Computed values

[revM11] KNaTl₂I₄ (P2/m, monoclinic), uniaxial strain ε = -3% along [100]: theoretical E_g (direct) = 7.709 eV
[rMGGAC] Ag3SiF7 (Cm), +4.5% biaxial strain in the (100) plane: theoretical E_g (direct) = 2.119 eV